First-principles data

| crystal | space group | system | method | remark | result |
|---|---|---|---|---|---|
| ordered Ga₀.₇₅Al₀.₂₅N | I4̄2m, #121 | - | r2SCAN meta-GGA | - | V/N 11.2 Å3/atom |
| pyrite-type SiN₂ | - | uniaxial strain ∥ [111]: -2% | r2SCAN meta-GGA | - | lowest optical phonon frequency at Γ (imaginary shown as negative) 422.5 cm⁻¹; mean high-frequency relative permittivity 5.164; zero-frequency electronic refractive index (directional average) 2.272; n_e − n_o -0.026 |
| Ca₃PBr₃ | Pm3̄m, #221 | uniaxial strain ∥ [001]: -0.5% | DFT (PBEsol) | without LO-TO splitting | ω_max(Γ) 234 cm⁻¹ |
| SrLi₂GeS₂Se₂ | C2, #5 | under biaxial strain of +2% in the (001) plane | RS-DDH | - | computed minimum direct band gap 3.026 eV |